{"compound": "barium copper sulfide fluoride (BaCuSF)", "space_group": "P4/nmm", "method": "a photodiode's simulation (drift-diffusion, with HSE06's gap and AMSET on r2SCAN's bands)", "photodiode 3 dB bandwidth [GHz]": 2.00, "efficiency-bandwidth product [GHz]": 2.00, "J_sat [A/cm²]": 167.4, "photodiode quantum efficiency (QE) at 248 nm [%]": 100}
{"compound": "VMn2B4", "space_group": "Immm", "method": "phonons alone in PBEsol, with the spins held in order, at 300 K", "electronic mean free path ℓ (300 K, phonon scattering only) [nm]": 8.3, "phonon-limited electrical resistivity at 300 K [μΩ·cm]": 16.25}
{"compound": "Cr2O(PO4)", "space_group": "C2/c", "method": "Boltzmann equation in the hybrid HSE06", "remark": "without scattering by spins", "max-to-min anisotropy ratio of the phonon thermal conductivity at 300 K from HSE06 BTE calculations": 1.70, "HSE06 Boltzmann-transport lattice thermal conductivity κ_l along the poorest-conducting direction at 300 K [W/(m K)]": 6.93, "average lattice thermal conductivity at 300 K (HSE06) [W/(m K)]": 8.57}
{"compound": "beta-Nb2N", "space_group": "P-31m", "system": "(21-31) surface", "method": "r2SCAN", "surface energy [J m-2]": 2.68}
{"compound": "Cu2BeGeS4", "space_group": "I-4", "system": "bands: hse06, direction: fastest, kelvin: 300, field: 100, length: 50", "method": "ensemble Monte Carlo (on r2SCAN's valleys corrected by HSE06)", "electron peak velocity v_peak [10⁷ cm/s]": 0.80, "field E at which electron v_d reaches 90% of v_max [kV/cm]": 95, "percentage fall in electron velocity from its maximum on doubling the field [%]": 9, "electron drift velocity at 100 kV/cm [10⁷ cm/s]": 0.73, "ensemble-averaged electron energy at a field strength of 100 kV/cm [eV]": 0.079, "average electron transit velocity for the first 50 nm traveled in a 100 kV/cm field [10⁷ cm/s]": 0.724}
{"compound": "ZnAl4As4S", "space_group": "R3m", "method": "r2SCAN", "enthalpy of formation [eV atom⁻¹]": -0.69}
{"compound": "Ba6In2O", "space_group": "P2_1/c", "method": "r2SCAN", "average volume per atom [Å3/atom]": 40.2}
{"compound": "Ga2Al4O9", "space_group": "C2/m", "method": "r2SCAN", "enthalpy of formation [eV atom⁻¹]": -2.89}